r2SCAN meta-GGA gives vacancy-mediated migration of calcium in copper dialuminide in I4/mcm, tetragonal (substitutional on the Al site, paired with V_Al) (remark: this method missed its lab check; an upper bound) a diffusion activation energy at constant vacancy concentration of 0.60 eV.
PBEsol on r²SCAN geometries gives vacancy-mediated migration of gold in ruthenium monosilicide in Pm-3m, cubic (substitutional on the Ru site, paired with V_Ru) (remark: the same calculation in r2SCAN missed its lab check; may not be converged with the cell's size; an upper bound) a diffusion activation energy at constant vacancy concentration of 3.39 eV.
optB86b-vdW on r²SCAN geometries predicts that vacancy-mediated migration of rhenium in AlSc in Pm-3m, cubic (substitutional on the Al site, paired with V_Al) (remark: the same calculation in r2SCAN missed its lab check) has a diffusion activation energy at constant vacancy concentration of 2.93 eV.
r2SCAN meta-GGA gives vacancy-mediated migration of hafnium in molybdenum mononitride in Pnma, orthorhombic (on the Mo site, paired with a V_Mo, axes b < c < a) (remark: this method missed its lab check; the perfect host can distort, which makes this less sure; a structure wasn't relaxed in its final electronic state) a diffusion activation energy at constant vacancy concentration of 2.46 eV.
PBEsol on r²SCAN geometries predicts that vacancy-mediated migration of germanium in CNTi2 in I4_1/amd, tetragonal (ordered alloy, substitutional on the Ti site, paired with a Ti vacancy) (remark: the same calculation in r2SCAN missed its lab check) has a diffusion activation energy at constant vacancy concentration of 3.85 eV.
RPBE on r²SCAN geometries predicts that vacancy-mediated migration of yttrium in tantalum nitride in P-6m2, hexagonal (substitutional on the Ta site, paired with V_Ta) (remark: the same calculation in r2SCAN missed its lab check) has a diffusion activation energy at constant vacancy concentration of 2.85 eV.
RPBE on r²SCAN geometries predicts that Zr migration by the vacancy mechanism in Ta2AlC in P63/mmc (starting from Zr on Al's site and a vacancy of Al, whose lowest pair has Zr moved to Ta's site) (remark: the same calculation in r2SCAN missed its lab check) has a diffusion activation energy at constant vacancy concentration of 1.06 eV.
r2SCAN meta-GGA gives vacancy-mediated migration of chromium in titanium monosilicide in Pnma, orthorhombic (on the Ti site, paired with a V_Ti, axes b < c < a) (remark: this method missed its lab check) a diffusion activation energy at constant vacancy concentration of 2.92 eV.
r2SCAN meta-GGA predicts that Ir migration by the vacancy mechanism in Ti2N in P42/mnm (on Ti's site, paired with a vacancy of Ti) (remark: this method missed its lab check) has a diffusion activation energy at constant vacancy concentration of 1.74 eV.
PBEsol on r²SCAN geometries predicts that vacancy-mediated migration of hafnium in Al3Ru2 in I4/mmm, tetragonal (substitutional on the Al site, paired with V_Al) (remark: the same calculation in r2SCAN missed its lab check; a lower, disordered structure isn't counted; an upper bound) has a diffusion activation energy at constant vacancy concentration of 1.35 eV.
RPBE on r²SCAN geometries gives vacancy-mediated migration of cadmium in Al3Ni2 in P-3m1, trigonal (from substitutional Cd on the Ni sublattice plus an Ni vacancy, the most stable pair having Cd on an Al site) (remark: the same calculation in r2SCAN missed its lab check; an upper bound) a diffusion activation energy at constant vacancy concentration of 1.87 eV.